Computed values

Compound & Symmetry & System & Theory & Remark & Substitution energy [eV] \\
\hline
Zr$_{3}$PtPd$_{2}$Zn$_{3}$ & P31m & In$_{Pd}$ defect, 1 in 6 & HSE06 hybrid DFT & doubtful: it includes the strain energy of another functional's geometry & 1.29 \\